Calculated properties

Formula  System  Theory  Remark  Result
(110) facet of MgF2  ligand transfer F* + GeCl4 → Cl* + GeFCl3, which hands Cl to a top Mg atom (originally bonded to 5 F), lateral cell area of 1.58 nm²  r2SCAN+rVV10  the saddle covers only part of the step  Bader charge of the reacting F atom at the transition state -0.86 e; Bader charge of the reacting Ge atom at the transition state 2.02 e; Bader charge of the reacting Cl atom at the transition state -0.57 e
fluorinated rutile SnO2(110), with 9.3 F per nm²  ligand transfer F* + Si(CH3)4 → CH3* + SiF(CH3)3, which hands CH3 to a top Sn atom (originally bonded to 5 O and 1 F), 1.29 nm² cell  r2SCAN+rVV10  sensitive to the slab's thickness  Bader charge of the reacting F atom at the transition state -0.78 e; Bader charge of the reacting Si atom at the transition state 2.84 e; Bader charge of the reacting C atom at the transition state -0.45 e